Ti5Ge3 (space group P63/mcm), -2% biaxial strain in the (11-20) plane
functional: PBEsol
remark: doubtful: the average over energy may be far from the value at the Fermi level itself, and can even change the other way
density of states within about 0.4 eV of the Fermi energy: 0.691 states/eV per atom

Zr2MoN3 (space group I4/mmm)
functional: PBEsol
density of states within about 0.4 eV of the Fermi energy: 0.462 states/eV per atom

Ru7Ti2Ta5 (space group P4/mmm), (001) in-plane biaxial strain of +1.5%
functional: PBE
density of states within about 0.4 eV of the Fermi energy: 0.896 states/eV per atom

tetragonal Ru2Sr3O7
functional: r2SCAN
density of states within about 0.4 eV of the Fermi energy: 0.260 states/eV per atom
spin polarization P close to the Fermi level: -80.86 %